| formula | space group | theory | result |
|---|---|---|---|
| Sc-Zn-Al compound Sc<sub>2</sub>ZnAl<sub>3</sub> | No. 69 | r²SCAN | bare intraband plasma frequency ħω_p 4.26 eV; lowest unscreened intraband plasma energy over electric-field directions 4.00 eV; energy of the lowest plasmon mode 14.73 eV; fraction of incident sunlight absorbed by an opaque specimen 45 %; T<sub>lum</sub> (film thickness 10 nm) 28 %; spectral width of the hyperbolic regime 0.00 eV |
| Co-Al compound CoAl<sub>3</sub> | No. 12 | r²SCAN | bare intraband plasma frequency ħω_p 3.23 eV; lowest unscreened intraband plasma energy over electric-field directions 1.91 eV; energy of the lowest plasmon mode 17.77 eV; fraction of incident sunlight absorbed by an opaque specimen 50 %; T<sub>lum</sub> (film thickness 10 nm) 20 %; spectral width of the hyperbolic regime 0.00 eV |
| Sc-Rh-Sn compound ScRh<sub>2</sub>Sn | No. 123 | r²SCAN | bare intraband plasma frequency ħω_p 4.32 eV; lowest unscreened intraband plasma energy over electric-field directions 2.97 eV; energy of the lowest plasmon mode 12.15 eV; fraction of incident sunlight absorbed by an opaque specimen 48 %; T<sub>lum</sub> (film thickness 10 nm) 25 %; spectral width of the hyperbolic regime 0.00 eV |
| Ba2AgAl4Ge3 | P-4m2 | r²SCAN | bare intraband plasma frequency ħω_p 3.50 eV; lowest unscreened intraband plasma energy over electric-field directions 1.50 eV; energy of the lowest plasmon mode 12.39 eV; fraction of incident sunlight absorbed by an opaque specimen 41 %; T<sub>lum</sub> (film thickness 10 nm) 21 %; spectral width of the hyperbolic regime 0.00 eV |
| LaHfPd6 | P4/mmm | r²SCAN | bare intraband plasma frequency ħω_p 3.63 eV; lowest unscreened intraband plasma energy over electric-field directions 3.34 eV; energy of the lowest plasmon mode 9.91 eV; threshold photon energy ħω_ib for interband absorption 0.47 eV; fraction of incident sunlight absorbed by an opaque specimen 50 %; T<sub>lum</sub> (film thickness 10 nm) 12 % |
| YMg<sub>4</sub>S<sub>5</sub> (yttrium magnesium sulfide) | No. 139 | r²SCAN | bare intraband plasma frequency ħω_p 2.94 eV; lowest unscreened intraband plasma energy over electric-field directions 0.56 eV; energy of the lowest plasmon mode 1.56 eV; threshold photon energy ħω_ib for interband absorption 1.01 eV; energy width of the transparent range above the plasmon 0.05 eV; fraction of incident sunlight absorbed by an opaque specimen 73 % |
| LaCuSb | P-6m2 | r²SCAN | bare intraband plasma frequency ħω_p 3.16 eV; lowest unscreened intraband plasma energy over electric-field directions 2.83 eV; energy of the lowest plasmon mode 0.75 eV; threshold photon energy ħω_ib for interband absorption 1.04 eV; energy width of the transparent range above the plasmon 0.30 eV; fraction of incident sunlight absorbed by an opaque specimen 57 % |
| Ag-Au-In compound Ag<sub>2</sub>Au<sub>3</sub>In | No. 65 | r²SCAN | bare intraband plasma frequency ħω_p 7.78 eV; lowest unscreened intraband plasma energy over electric-field directions 7.62 eV; −ε′/ε″ (633 nm) 1.7; fraction of incident sunlight absorbed by an opaque specimen 17 %; T<sub>lum</sub> (film thickness 10 nm) 36 %; spectral width of the hyperbolic regime 0.00 eV |